Calculated properties

GaGe7Ti4 (C2), germanium-site lead (site 1 of 5), 1 of 28 replaced; DFT-r2SCAN; electronic density of states near the Fermi level (within about 0.4 eV): 0.285 states/eV per atom
Mo3ReS4Se4 (Imm2), neutral rhenium-on-selenium antisite (next to 3 Mo), 24-atom supercell; r²SCAN+rVV10; electronic density of states near the Fermi level (within about 0.4 eV): 0.464 states/eV per atom
manganese metal (I-43m), cobalt substitutional (site 1 of 4), 1 of 29 replaced; DFT-PBEsol (remark: doubtful); electronic density of states near the Fermi level (within about 0.4 eV): 1.291 states/eV per atom; net spin magnetisation per cell: 5.57 μB; maximum local spin moment: 1.629 μB
CdS4Yb2 (I4_1/amd); DFT-PBEsol; electronic density of states near the Fermi level (within about 0.4 eV): 3.407 states/eV per atom